Formula  System  Theory  Remark  Isotropic ¹⁷O hyperfine coupling a [MHz]  Axial ¹⁷O hyperfine coupling b (A∥ = a + 2b) [MHz]  Quadrupole coupling eQVzz/h of ¹⁷O [MHz]  Field-gradient asymmetry η  Net spin on the atom (in its Voronoi cell) [electrons]  Net s spin on the atom (in its PAW sphere) [electrons]
ferroelectric orthorhombic HfO2  H–La defect pair (H_i–La_Hf), charge +1, spin 1/2, about C1 symmetry, nucleus: O with 1 O at 2.07 Å, 2 Hf at 2.09 to 2.11 Å and 1 La at 2.30 Å, with the most spin  DFT-HSE06  a lower, rearranged state exists; the electron may be partly the host's own  -60.3  -86.5  -8.87  0.39  0.523  0.011